DFT results

When Sc4Mg3Pd (space group P4/mmm) is calculated with r²SCAN, the bare Drude plasma energy is 3.40 eV, the minimum Drude plasma frequency over polarization directions is 3.31 eV, the lowest bulk plasmon energy is 11.82 eV, the Q_LSP (−ε′/ε″) at 633 nm is 0.28, the total solar absorptance of an opaque surface is 41 % and the VLT (10 nm film) is 34 %.
When IrRhCa2Si2 (space group Ibam) is calculated with r²SCAN, the wavelength of the dip in reflectivity is 410 nm and the reflectivity at the bottom of the spectral dip is 31 %.
When KTP-type RbSnO5As is calculated with r²SCAN, the energy above hull (E_hull) is 0.0 meV atom⁻¹, the cohesive energy Ec is 4.41 eV per atom, the mass per unit volume is 4.68 g cm⁻³ and the SOC-corrected formation energy is -1.774 eV per atom.
We ran HSE on gamma-NH4Br (space group P4/nmm) and found that its calculated Eg^dir is 5.59 eV and its calculated energy gap including spin-orbit interaction is 5.49 eV.